First-principles data

compound & case & theory & remark & one-third of the trace of the ¹⁷O hyperfine tensor [MHz] & principal value of A(¹⁷O) with the smallest magnitude [MHz] & intermediate-magnitude ¹⁷O A-tensor principal component [MHz] & principal ¹⁷O hyperfine coupling constant of largest magnitude [MHz] \\
\hline
amorphous In-Ga-Zn-O (In:Ga:Zn = 5:1:6) & O atom (neighbours Zn at 1.96 Å (which has 4 O), Zn at 2.13 Å (4 O), In at 2.17 Å (5 O), In at 2.30 Å (4 O); 2.91 Å from the defect) at an O vacancy with one H 2.4 Å away (charge 0; as H on metal; the missing O was bonded to 2 In and 2 Zn; the metals nearest to the vacant site are In at 1.8 Å, In at 2.0 Å, In at 2.5 Å, Zn at 2.5 Å and Zn at 2.8 Å) & r2SCAN meta-GGA & not checked against measurements; a learned potential made the glass; it may ionize in a larger cell; this form is never the stable one in HSE06 & -59.6 & -50.1 & -50.3 & -78.4 \\
amorphous In-Ga-Zn-O (In:Ga:Zn = 1:4:1) & O atom (neighbours Ga at 1.91 Å (which has 3 O), In at 2.10 Å (5 O), In at 2.14 Å (6 O); 2.6 Å from the defect) at an O vacancy with one H 2.2 Å away (charge 0; as H on metal; the missing O was bonded to 3 Ga; the metals nearest to the vacant site are Ga at 1.6 Å, Ga at 1.7 Å, Ga at 2.4 Å, Ga at 3.7 Å and Ga at 3.7 Å) & HSE06 on r2SCAN geometries & not checked against measurements; a learned potential made the glass; this form is never the stable one in HSE06 & 4.7 & -4.5 & 8.2 & 10.4 \\
amorphous In-Ga-Zn-O (In:Ga:Zn = 5:1:3) & O atom (neighbours Ga at 1.86 Å (which has 4 O), Zn at 1.99 Å (3 O), Zn at 2.13 Å (4 O), In at 2.20 Å (5 O); 2.46 Å from the defect) at an O vacancy holding one H (charge 0; as H on metal; the missing O was bonded to 2 In and 2 Zn; nearest metals Zn at 2.0 Å, In at 2.1 Å, In at 2.1 Å, Zn at 3.2 Å and Zn at 3.5 Å) & HSE06 on r2SCAN geometries & not checked against measurements; a learned potential made the glass; it may ionize in a larger cell; this form is never the stable one in HSE06 & -48.2 & -39.3 & -40.0 & -65.4 \\